According to DFT-r2SCAN, Ag3CuHg2Tm4 (Amm2, no. 38) has a formation energy from the elements of -0.37 eV/atom.